First-principles data

* rhombohedral RhSr4O6 (No. 167), (02-21) surface plane, outermost layer O, subsurface Sr2O (out of Sr2O2) and O: r2SCAN meta-GGA electron work function 3.04 eV
* orthorhombic AgLaAs2 (No. 57), (010) surface plane, outermost layer 4 As, subsurface La: r2SCAN meta-GGA electron work function 5.33 eV
* Au (Im-3m), (110) surface, ending in Au over Au: r2SCAN meta-GGA electron work function 5.11 eV; vs experimental value: Au (fcc, Fm-3m): work function = 5.2 eV (single crystal, (110) face)
* rhombohedral Ni9Mg2La (No. 166), (0001) surface plane, outermost layer a half-occupied layer of Ni, subsurface Mg: r2SCAN meta-GGA electron work function 3.53 eV
* hexagonal GaPtZr (No. 190), (10-10) surface plane, outermost layer Zr, subsurface Pt2Ga2: r2SCAN meta-GGA electron work function 4.21 eV
* hexagonal InY2 (No. 194), (0001) surface plane, outermost layer Y, subsurface Y2In2: r2SCAN meta-GGA electron work function 2.81 eV
* NaCl-type thorium monoantimonide, (111) surface plane, outermost layer a half-occupied layer of Sb, subsurface Th: r²SCAN+rVV10 electron work function 4.55 eV
* rhombohedral Zn3RuSc2 (No. 166), (0001) surface plane, outermost layer Sc, subsurface Ru: r2SCAN meta-GGA electron work function 3.96 eV